[r2SCAN and r2SCAN+rVV10] NH4BAsO4F in Cc, No. 9 (remark: signs depend on the cell's orientation): Pockels coefficient (r31) = -1.89 pm/V, Pockels coefficient (r42) = -1.39 pm/V, Pockels coefficient (r33) = 1.33 pm/V, Pockels coefficient (r53) = -1.27 pm/V, Pockels coefficient (r21) = 1.17 pm/V, Pockels coefficient (r62) = 1.04 pm/V
[r2SCAN+rVV10] Rb2CaEuSb2 in P-4m2, No. 115: mean phonon frequency (Rb) = 56 cm-1, mean phonon frequency (Ca) = 157 cm-1, mean phonon frequency (Eu) = 86 cm-1, mean phonon frequency (Sb) = 88 cm-1
[DFT (r2SCAN)] LiGeBO4 in I-4, No. 82: highest phonon frequency = 1095 cm-1, highest longitudinal phonon frequency at gamma = 1095 cm-1, mean phonon frequency = 530 cm-1, Debye temperature of the mean phonon frequency = 1017 K, widest phonon gap = 128 cm-1, zero point energy = 98.5 meV/atom
[DFT (r2SCAN)] Ta12NbO33 in C2 (remark: has imaginary modes; may be too low, without LO-TO splitting): highest phonon frequency = 1037 cm-1